With rev-vdW-DF2, we obtain for ring-opening reaction of cyclo[CCCHCHCHCH]* to adsorbed CCHCHCHCHC over Ru(10-15) (remark: not checked against measurements) a reaction energy for separately adsorbed reactants and products of -0.65 eV.

Calculations on the reaction Cu(dmap)2* + H* → Cu(dmap)* + Hdmap* on Al-terminated θ-CuAl2(001) (Hdmap: 1-dimethylamino-2-propanol, dmap: 1-dimethylamino-2-propoxide) with r²SCAN+rVV10//rev-vdW-DF2 (remark: this method puts whole depositions too far uphill) yield a reaction energy for separately adsorbed reactants and products of -0.20 eV.

Calculations on the reaction SiCl2(g) → SiCl2* (addition to dangling bonds; one Si atom bonds to the bare site) at a bare Si atom on otherwise H-covered 4H-SiC(11-20) (a neighbouring C bears H, 1.07 nm² cell) with ωB97M-V//r²SCAN+rVV10 (remark: not checked against measurements) yield a reaction energy from separated reactants to product of -1.71 eV.

Calculations on the reaction [C2H3O2]* + Ru(cymene)(chd) → [C2H3O2]Ru(cymene)* + chd (Ru(cymene)(chd) = (1,3-cyclohexadiene)(p-cymene)ruthenium) at a full inhibitor layer of acetic acid (bound by AcOH + NH2* → C2H3O2* + NH3; 4.3 per nm²), less one molecule per cell, on amorphous Si3N4 with 4.3 NH2 and 4.3 NH per nm² (1.16 nm² cell) with optB88-vdW//r²SCAN+rVV10 (remark: not checked against measurements; its edge-sharing tetrahedra may be unusually reactive; one patch of a glass that a learned potential made; the slab has a lower form) yield a reaction energy from the separated reactants to the separated products of 1.08 eV.

Calculations on the reaction Ir(CH2CHCH2)2* + H* → Ir(CH2CHCH2)* + CH3CHCH2* on Si-terminated IrSi(011) (axes b < a < c) with optB88-vdW//rev-vdW-DF2 (remark: this method puts whole depositions too far uphill) yield a reaction energy for separately adsorbed reactants and products of -0.51 eV.

Calculations on the reaction CoCp2 → C10H9Co* + H* (by C-H scission; CoCp2 = bis(cyclopentadienyl)cobalt) at a full inhibitor layer of acetylacetone (enol) (bound by Hacac → C5H7O2* + ½ H2; 2.7 per nm²) on bare Co(0001) (1.47 nm² cell) with rev-vdW-DF2//r²SCAN+rVV10 (remark: not checked against measurements; its electronic state is in doubt; the inhibitors move aside, over an unknown barrier) yield an energy change of reaction from isolated reactants to adsorbed products of 0.37 eV.

Calculations on the reaction RhCp(CO)* → Rh(Cp)* + CO* on Si-terminated MnP-type RhSi(011) (axes b < a < c) with rev-vdW-DF2 (remark: this method puts whole depositions too far uphill) yield a reaction energy for separately adsorbed reactants and products of -0.11 eV.

With optB88-vdW//rev-vdW-DF2, we obtain for the decomposition CH3N* → CH3* + N* over Al-terminated γ-TiAl(110) (remark: not checked against measurements) a reaction energy for separately adsorbed reactants and products of -0.69 eV.